{"compound": "RuSeTe", "space_group": "P213", "system": "(001) surface plane, 12.3 Å thick film", "method": "HISS", "electron affinity [eV]": 3.96}
{"compound": "majindeite (Mo3Mg2O8)", "system": "point defect Mn(Mg) (4-fold site), 1/4 substitution", "method": "B1WC", "remark": "doubtful: the cells may differ in a second way, such as a distortion that only some of them made, so their differences needn't come from the stated change", "calculated widest gap near the Fermi level [eV]": 1.933, "calculated gap between filled and empty levels [eV]": 1.933}
{"compound": "Ga5ZnAg6", "space_group": "C2/m", "system": "(010) surface plane, 8.7 Å thick film", "method": "r2SCAN meta-GGA", "work function [eV]": 4.30}
{"compound": "FeCoNiAl", "space_group": "F-43m", "method": "DFT (PBEsol)", "density of states within about 0.4 eV of the Fermi level [states/eV per atom]": 0.962, "spin polarisation near the Fermi level [%]": -58.03, "largest spin moment on one atom [μB]": 2.725}
{"compound": "Cd6Se4TeS", "space_group": "C222", "method": "r2SCAN meta-GGA", "volume [Å³/atom]": 29.3}
{"compound": "PdFe7B4", "space_group": "Amm2", "system": "dopants far apart", "method": "PBEsol+DMFT", "largest lasting moment of a d shell in the paramagnet [μB]": 1.470, "largest instantaneous moment of a d shell [μB]": 2.194}
{"compound": "AlZnAsS", "space_group": "R3m", "system": "(11-20) surface plane, 3.9 Å thick film", "method": "r2SCAN meta-GGA", "surface energy [J/m2]": 0.54}
{"compound": "Al5NiLa3", "space_group": "P-62m", "system": "point defect Sn(Al) (6-fold site), dopant: Sn, 20%", "method": "HISS+SOC", "density of states within about 0.4 eV of the Fermi level [states/eV per atom]": 0.388}
{"compound": "stannite Cu2CdSnSe4", "space_group": "I-42m", "system": "O substituting for Se, 1 in 16", "method": "r2SCAN meta-GGA", "substitution energy [eV]": -0.39}
{"compound": "Ge7Sb", "space_group": "R3m", "method": "r2SCAN meta-GGA", "volume [Å³/atom]": 20.6}
{"compound": "CaY2Cu", "space_group": "P4/mmm", "system": "Au substituting for Cu, 1 in 8", "method": "vdW-DF3-opt1", "density of states within about 0.4 eV of the Fermi level [states/eV per atom]": 1.274}
{"compound": "RhTiCoSe4", "space_group": "Cm", "system": "(010) surface plane, 8.7 Å thick film", "method": "DFT (PBEsol)", "work function [eV]": 4.88}
{"compound": "Sb2OSSe", "space_group": "C2/m", "method": "r2SCAN+D3(BJ)", "lattice constant a [Å]": 11.23, "lattice constant b [Å]": 4.069, "lattice constant c [Å]": 10.27}
{"compound": "Cd2OTe", "space_group": "I-42d", "system": "(110) surface plane, 8.2 Å thick film", "method": "HSE06 hybrid DFT", "ionization potential [eV]": 5.67}
{"compound": "SnClI", "space_group": "Pnma", "system": "point defect Va(Sn) (q = 0), 24-site supercell", "method": "HSE06@PBE", "calculated gap between filled and empty levels [eV]": 1.682}
{"compound": "Mn2GdSi2", "space_group": "I4/mmm", "method": "PBEsol+SOC", "density of states within about 0.2 eV of the Fermi level [states/eV per atom]": 0.544, "largest spin moment on one atom [μB]": 6.724, "largest orbital moment on one atom, in size [μB]": 0.028}